Simulation summary

Mo$_{3}$CrC$_{4}$ (P$\bar{6}$m2), neutral carbon vacancy | r²SCAN with the RPA's correction | carbon vacancy energy E$_{vac}$ with the random-phase approximation (RPA) correction: 1.50 eV